Simulation summary

clean Si₀.₂₅Ge₀.₇₅(001)-(2×1) surface, band of the rock of BH2 bonded to Si (one mode per cell) at the reacting site after the step BH3(g) → BH2* + H* (at the two atoms of one dimer (bare Si and bare Si)), cell area 2.5 nm² by r2SCAN+rVV10 (remark: the product may have lower forms) => harmonic frequency ω 589 cm-1, ω_harm (D in place of H) 476 cm-1
hydroxylated (101) face of α-cristobalite SiO₂ with 4.9 OH nm⁻² present as single silanols, band of the Hf-O stretch of OH bonded to Hf (mixed with the bend of OH bonded to Hf; the 3rd highest in wavenumber of 3 such; 2 modes per cell) at the reacting site before the step Hf-O-H* + TiCl4 → Hf-O-TiCl3* + HCl (earlier: HfCl4 binds at O-H and loses Cl as HCl, then H2O replaces the grafted group's Cl with OH, releasing HCl (three times)), cell area 1.6 nm² by GGA-PBEsol (remark: such values missed their lab check in r2SCAN+rVV10) => intensity-weighted harmonic frequency ΣI_iω_i/ΣI_i 532 cm-1
bixbyite indium oxide, Zn_In-Si_In complex, charge 0, C1 symmetry, further mode above the host's phonon bands: the highest of 2, largest on an O with 3 In as neighbours by r²SCAN (remark: the structure may be metastable in r2SCAN) => harmonic frequency ω 682 cm-1
zinc-blende GaAs (F-43m), Si on Ga's site next to a vacancy of Ga, charge -2, Cs symmetry, local vibrational mode: the 2nd highest of 3 by HSE06 at r2SCAN's lattice => harmonic wavenumber for a supercell of 64 lattice sites with single-k-point sampling 364 cm-1
hydroxylated hexagonal La₂O₃(0001) surface with 10.0 OH/nm², band of the bend of OH bonded to three La (the higher in wavenumber of 2 such; 6 modes per cell) at the reacting site after the step O-H* + MoO2Cl2 → O-MoO2Cl* + HCl, cell area 1.2 nm² by GGA-PBEsol (remark: such values missed their lab check in r2SCAN+rVV10; one of several forms of this termination; the product may have lower forms) => intensity-weighted harmonic frequency ΣI_iω_i/ΣI_i 605 cm-1
bare molybdenum (110) substrate, band of the umbrella of CH3 bonded to O (one mode per cell) at the reacting site before the step OMe* → H2C=O* + H* (earlier: OMe is adsorbed alone), cell area 1.1 nm² by rev-vdW-DF2 (remark: such values missed their lab check in r2SCAN+rVV10) => harmonic frequency ω 1400 cm-1
β-phase Si₃N₄ (0001) surface with areal densities of 6.0 NH₂/nm² and 6.0 NH/nm², band of the rock of NH2 bonded to Si (the higher in wavenumber of 2 such; one mode per cell) at the reacting site after the step Ru(dmbd)(CO)3 → Ru(dmbd)(CO)2* + CO (dmbd = 2,3-dimethylbutadiene), cell area 1.5 nm² by r2SCAN+rVV10 (remark: such values missed their lab check in r2SCAN+rVV10; the product may have lower forms; less sure, as it couples to atoms that were held) => harmonic frequency ω 903 cm-1, ω_harm (D in place of H) 740 cm-1
clean β-Ga₂O₃(010) surface, band of the skeletal bend at N bonded to two C and two Ga (mixed with the Ga-N stretch of N bonded to two C and two Ga; skeletal bend at Ga bonded to N and three O; one mode per cell) at the reacting site after the step SiMe3(NMe2) → SiMe3* + NMe2*, cell area 1.4 nm² by r2SCAN+rVV10 (remark: such values missed their lab check in r2SCAN+rVV10; the product may have lower forms) => harmonic frequency ω 525 cm-1, ω_harm (D in place of H) 475 cm-1